{"compound": "Ba2Sb2O5", "space_group": "P21/c", "method": "GGA-PBE", "D_calc [g/cm³]": 5.970, "mean nearest-neighbour (NN) spacing [Å]": 2.147, "unit-cell parameter a [Å]": 7.318, "unit cell dimension b [Å]": 7.594, "cell parameter along the c axis [Å]": 6.022, "conventional unit-cell parameter β [°]": 96.02}
{"compound": "Ga2AsCl", "space_group": "Pmn21", "system": "-1% biaxial strain in the (001) plane", "method": "GGA-PBEsol", "unit-cell parameter a [Å]": 3.906, "unit cell dimension b [Å]": 5.651, "cell parameter along the c axis [Å]": 9.330, "D_calc [g/cm³]": 4.029, "mean nearest-neighbour (NN) spacing [Å]": 2.424, "d_min(Cl–first shell) [Å]": 2.497}
{"compound": "KBiNb2O6", "space_group": "Pmm2", "method": "MACE-MPA-0 (machine-learned potential)", "bulk modulus [GPa]": 114}
{"compound": "sinoite (Si2N2O)", "system": "(001)-plane biaxial strain: +2%", "method": "GGA-PBEsol", "min. optical phonon freq. at Γ (imag. as negative) [cm^-1]": 181.2}